r2SCAN+SOC run on SrGe₂Br₆ [#14] finished: valence-band spin-splitting energy = 0.00 meV, valence-band linear Rashba/Dresselhaus spin-splitting coefficient = 0.00 eV Å, spin-splitting energy ΔE (CB) = 0.00 meV, conduction-band spin-splitting coefficient α = 0.00 eV Å